Mg4CdBeS6 (space group P2/m)
functional: MACE-MPA-0 (machine-learned potential)
frequency of the lowest Γ-point optical mode (negative values denote imaginary frequencies): -301.5 1/cm